DFT results

## Mo4Mn2Zn3C3 (C2/c)
r2SCAN results
field gradient Vzz (Mn): 0.69 ×10²¹ V/m²
field gradient's asymmetry (Mn): 0.90
quadrupole coupling size (Mn): 5.54 MHz
highest NQR line (Mn): 1.49 MHz

## CaRhSi4 (C2/m)
r2SCAN results
field gradient Vzz (Ca): 1.90 ×10²¹ V/m²
field gradient's asymmetry (Ca): 0.99
quadrupole coupling size (Ca): 1.88 MHz
highest NQR line (Ca): 0.359 MHz
field gradient Vzz (Rh): -4.07 ×10²¹ V/m²
field gradient's asymmetry (Rh): 0.50

## TaWMo2 (P4/mmm)
r2SCAN results
field gradient Vzz (Mo): 0.21 ×10²¹ V/m²
field gradient's asymmetry (Mo): 0.00
quadrupole coupling size (Mo): 0.110 MHz
highest NQR line (Mo): 0.033 MHz

## Dy5Si3B (P63/mcm)
r2SCAN results
field gradient Vzz (Si): 3.33 ×10²¹ V/m²
field gradient's asymmetry (Si): 0.33
field gradient Vzz (B): 0.58 ×10²¹ V/m²
field gradient's asymmetry (B): 0.00
quadrupole coupling size (B): 0.567 MHz
highest NQR line (B): 0.283 MHz

## klebelsbergite (Sb4O4(SO4)(OH)2)
r2SCAN results
field gradient Vzz (S): 1.89 ×10²¹ V/m²
field gradient's asymmetry (S): 0.65
quadrupole coupling size (S): 3.17 MHz
highest NQR line (S): 1.69 MHz

## Sc7Sn3N2 (Cmmm)
r2SCAN results
field gradient Vzz (N): 1.03 ×10²¹ V/m²
field gradient's asymmetry (N): 0.94
quadrupole coupling size (N): 0.507 MHz
highest NQR line (N): 0.500 MHz

## Tl4SrZn3F12 (Im-3m)
r2SCAN results
field gradient Vzz (Tl): 5.22 ×10²¹ V/m²
field gradient's asymmetry (Tl): 0.00
field gradient Vzz (Sr): 0.00 ×10²¹ V/m²
field gradient Vzz (Zn): -5.56 ×10²¹ V/m²
field gradient's asymmetry (Zn): 0.00
quadrupole coupling size (Zn): 16.4 MHz

## CoPSe (Pca21)
r2SCAN results
field gradient Vzz (Se): 15.6 ×10²¹ V/m²
field gradient's asymmetry (Se): 0.08

## AgMnS2 (P63/mmc)
r2SCAN results
field gradient Vzz (S): 1.62 ×10²¹ V/m²
field gradient's asymmetry (S): 0.00
quadrupole coupling size (S): 2.72 MHz
highest NQR line (S): 1.36 MHz

## Rb3MgGe2Br9 (P-3m1)
r²SCAN+rVV10 results
field gradient Vzz (Mg): 0.00 ×10²¹ V/m²
field gradient Vzz (Ge): -0.021 ×10²¹ V/m²
field gradient's asymmetry (Ge): 0.00
quadrupole coupling size (Ge): 0.100 MHz
highest NQR line (Ge): 0.017 MHz

## LiTlPb2I6 (R3)
r²SCAN+rVV10 results
field gradient Vzz (Li): 0.00 ×10²¹ V/m²
field gradient Vzz (Tl): 1.50 ×10²¹ V/m²
field gradient's asymmetry (Tl): 0.00

## CsDySiS4 (P212121)
r²SCAN+rVV10 results
field gradient Vzz (Cs): 6.95 ×10²¹ V/m²
field gradient's asymmetry (Cs): 0.29
quadrupole coupling size (Cs): 0.576 MHz
highest NQR line (Cs): 0.122 MHz
field gradient Vzz (Si): -1.14 ×10²¹ V/m²
field gradient's asymmetry (Si): 0.59

## Sr2YUS6 (P21/c)
r²SCAN+rVV10 results
field gradient Vzz (Sr): -3.61 ×10²¹ V/m²
field gradient's asymmetry (Sr): 0.50
quadrupole coupling size (Sr): 26.6 MHz
highest NQR line (Sr): 4.34 MHz
field gradient Vzz (Y): 1.56 ×10²¹ V/m²
field gradient's asymmetry (Y): 0.77

## Cs2MnInCl6 (R-3m)
r²SCAN+U+rVV10 results
field gradient Vzz (Mn): 2.30 ×10²¹ V/m²
field gradient's asymmetry (Mn): 0.00
quadrupole coupling size (Mn): 18.4 MHz
highest NQR line (Mn): 5.51 MHz

## ErPtAl (Pnma)
r2SCAN results
field gradient Vzz (Al): -1.20 ×10²¹ V/m²
field gradient's asymmetry (Al): 0.73
quadrupole coupling size (Al): 4.24 MHz
highest NQR line (Al): 1.17 MHz

## CaNi2SiP (I4mm)
r2SCAN results
field gradient Vzz (Ca): -0.58 ×10²¹ V/m²
field gradient's asymmetry (Ca): 0.00
quadrupole coupling size (Ca): 0.572 MHz
highest NQR line (Ca): 0.123 MHz
field gradient Vzz (Ni): -1.07 ×10²¹ V/m²
field gradient's asymmetry (Ni): 0.17

## CaRhGeSi2 (I4mm)
r2SCAN results
field gradient Vzz (Ge): -8.39 ×10²¹ V/m²
field gradient's asymmetry (Ge): 0.00
quadrupole coupling size (Ge): 39.8 MHz
highest NQR line (Ge): 6.63 MHz
field gradient Vzz (Si): 5.93 ×10²¹ V/m²
field gradient's asymmetry (Si): 0.02

## Zr2PdPtCu2In2 (P-4m2)
r2SCAN results
field gradient Vzz (Zr): -1.68 ×10²¹ V/m²
field gradient's asymmetry (Zr): 0.95
quadrupole coupling size (Zr): 7.13 MHz
highest NQR line (Zr): 1.90 MHz
field gradient Vzz (Pd): 0.21 ×10²¹ V/m²
field gradient's asymmetry (Pd): 0.00

## MnAuZn4 (P6/mmm)
r2SCAN results
field gradient Vzz (Mn): -3.10 ×10²¹ V/m²
field gradient's asymmetry (Mn): 0.00
quadrupole coupling size (Mn): 24.7 MHz
highest NQR line (Mn): 7.42 MHz
field gradient Vzz (Zn): 3.35 ×10²¹ V/m²
field gradient's asymmetry (Zn): 0.00

## Tl2MgHgCl6 (P21/c)
r²SCAN+rVV10 results
field gradient Vzz (Tl): 4.05 ×10²¹ V/m²
field gradient's asymmetry (Tl): 0.74
field gradient Vzz (Mg): 0.196 ×10²¹ V/m²
field gradient's asymmetry (Mg): 0.52
quadrupole coupling size (Mg): 0.941 MHz
highest NQR line (Mg): 0.270 MHz

## C15 YCo2
r2SCAN results
field gradient Vzz (Y): 0.00 ×10²¹ V/m²
field gradient Vzz (Co): -3.27 ×10²¹ V/m²
field gradient's asymmetry (Co): 0.00
quadrupole coupling size (Co): 33.2 MHz
highest NQR line (Co): 7.11 MHz

## AcCrTeO6 (P312)
r²SCAN+U results
field gradient Vzz (Cr): 1.10 ×10²¹ V/m²
field gradient's asymmetry (Cr): 0.02
quadrupole coupling size (Cr): 3.99 MHz
highest NQR line (Cr): 2.00 MHz
field gradient Vzz (Ac): -29.9 ×10²¹ V/m²
field gradient's asymmetry (Ac): 0.00

## NiRh3In4 (I4/mmm)
r2SCAN results
field gradient Vzz (Ni): 0.32 ×10²¹ V/m²
field gradient's asymmetry (Ni): 0.00
quadrupole coupling size (Ni): 1.27 MHz
highest NQR line (Ni): 0.634 MHz
field gradient Vzz (In): -2.26 ×10²¹ V/m²
field gradient's asymmetry (In): 0.11

## CaCu4P2 (P42/mnm)
r2SCAN results
field gradient Vzz (Ca): -1.47 ×10²¹ V/m²
field gradient's asymmetry (Ca): 0.06
quadrupole coupling size (Ca): 1.45 MHz
highest NQR line (Ca): 0.310 MHz
field gradient Vzz (Cu): 1.59 ×10²¹ V/m²
field gradient's asymmetry (Cu): 0.37